DFT results

According to rev-vdW-DF2, the band of the rock of CH3 bonded to Al and Hf (mixed with the rock of CH3 bonded to Al; 2 modes per cell) at the reacting site after the step O-H* + AlMe3 → O-AlMe2* + CH4 on hydroxylated (-111)-oriented monoclinic HfO2 surface with 2.3 × 10¹⁴ terminal and 2.3 × 10¹⁴ bridging OH per cm² (1.3 nm² cell) (remark: such values missed their lab check in r2SCAN+rVV10; the product may have lower forms) has a harmonic vibrational frequency (intensity-weighted average) of 576 1/cm.
According to rev-vdW-DF2, the band of the Hf-O stretch of OH bonded to Hf (the highest in wavenumber of 3 such; one mode per cell) at the reacting site before the step Hf-O-H* + AlMe3 → Hf-O-AlMe2* + CH4 (earlier: HfCl4 binds at O-H and loses Cl as HCl, then H2O replaces the grafted group's Cl with OH, releasing HCl (three times)) on α-cristobalite SiO2(101) with a single-silanol density of 4.9 nm⁻² (1.6 nm² cell) (remark: such values missed their lab check in r2SCAN+rVV10; less sure, as it couples to atoms that were held) has a band position (harmonic approximation) of 684 1/cm.